First-principles data

monoclinic ZrO₂, Sc_Zr-Si_Zr, charge -1, atom: O with 1 Si at 1.65 Å, 1 Zr at 2.22 Å and 1 Sc at 2.31 Å, 1.7 Å from the defect; r2SCAN; ground-state q_Bader(O) -1.50 e; O Bader charge variation ΔQ with respect to the perfect lattice -0.20 e